Pd diffusion along the coincidence interface of Cu(111) with Ru(0001), 13:12 coincidence cell, rotation angle 16.1°, Ru strained by -2.7% and -2.7% by r²SCAN (remark: this method missed its lab check; an idealized interface) => energy of the substitutional Pd above the most stable state of Pd there 0.00 eV, energy of the pair of substitutional Pd and a vacancy on Cu sites above the most stable state of Pd there 0.82 eV
grain boundary diffusion of Pd along the Σ5 (210)[001] symmetric tilt grain boundary in fcc Cu by PBEsol (remark: the same calculation in r2SCAN missed its lab check) => energy of the substitutional Pd above the most stable state of Pd there 0.00 eV, energy of the pair of substitutional Pd and a vacancy on Cu sites above the most stable state of Pd there 0.39 eV, energy of the Pd interstitial or interstitialcy above the most stable state of Pd there 0.23 eV